* CrRu3 (space group P63/mmc): r2SCAN magnetic moment per atom 0.2 Bohr magnetons per atom
* Hg$_{3}$Tl$_{2}$Se$_{4}$ (space group C2/c, No. 15): r2SCAN magnetic moment per atom 0.0 Bohr magnetons per atom
* PbBiO2F (space group Pm): r2SCAN magnetic moment per atom 0.0 Bohr magnetons per atom
* Cr$_{2}$CH$_{2}$ (space group P-3m1, No. 164): r²SCAN+rVV10 magnetic moment per atom 0.1 Bohr magnetons per atom
* TaHfSe (space group P4/mmm, No. 123): r²SCAN+rVV10 magnetic moment per atom 0.0 Bohr magnetons per atom
* (C$_{4}$H$_{6}$ON$_{3}$)(HSO$_{4}$) (space group Cc, No. 9): r²SCAN+D4 magnetic moment per atom 0.0 Bohr magnetons per atom
* L12 InPt$_{3}$: PBE magnetic moment per atom 0.0 Bohr magnetons per atom
* RbClF$_{4}$ (space group I4/mcm, No. 140): r²SCAN+rVV10 magnetic moment per atom 0.0 Bohr magnetons per atom
* RhLu$_{3}$O$_{6}$ (space group R-3, No. 148): r²SCAN+rVV10 magnetic moment per atom 0.0 Bohr magnetons per atom
* GaEuCl$_{3}$ (space group Cmcm, No. 63): r²SCAN+rVV10 (remark: the magnetic order is undecided) magnetic moment per atom 1.4 Bohr magnetons per atom
* VLa$_{2}$LiO$_{6}$ (space group Fm-3m, No. 225): PBE magnetic moment per atom 0.0 Bohr magnetons per atom
* Li$_{2}$MgC$_{2}$O$_{6}$ (space group R-3, No. 148): PBE0 magnetic moment per atom 0.0 Bohr magnetons per atom
* SrLiSb (space group Pnma, No. 62): r2SCAN magnetic moment per atom 0.0 Bohr magnetons per atom
* LiFeP$_{2}$O$_{7}$ (lithium iron(III) pyrophosphate) (space group C2, No. 5): PBE+U magnetic moment per atom 0.0 Bohr magnetons per atom
* CsFeF3 (space group C2/c): r2SCAN (remark: the magnetic order is undecided) magnetic moment per atom 0.8 Bohr magnetons per atom; vs observed: CsFeF3 (6H, P63/mmc): saturation moment per atom 0.28 μB
* Li4CaP2 (space group R-3m): r2SCAN magnetic moment per atom 0.0 Bohr magnetons per atom
* SnGaAgSe$_{4}$ (space group I-4, No. 82): r²SCAN+rVV10 magnetic moment per atom 0.0 Bohr magnetons per atom
* Cu$_{3}$CaCsF$_{12}$ (space group R-3m, No. 166): r2SCAN magnetic moment per atom 0.0 Bohr magnetons per atom
* FeAg$_{3}$I$_{6}$ (space group R-3, No. 148): r²SCAN+rVV10 magnetic moment per atom 0.0 Bohr magnetons per atom
* KCuF3 (space group Pm-3m): r2SCAN magnetic moment per atom 0.2 Bohr magnetons per atom
* CdTlICl$_{2}$ (space group Imma, No. 74): r²SCAN+rVV10 magnetic moment per atom 0.0 Bohr magnetons per atom
* In$_{2}$Tl$_{2}$Rb$_{5}$I$_{9}$ (space group P-6m2, No. 187): r2SCAN magnetic moment per atom 0.0 Bohr magnetons per atom
* CoSbS3 (space group Pnma): r²SCAN+rVV10 magnetic moment per atom 0.0 Bohr magnetons per atom
* Ni$_{2}$Co$_{3}$Y (space group P6/mmm, No. 191): r2SCAN magnetic moment per atom 1.0 Bohr magnetons per atom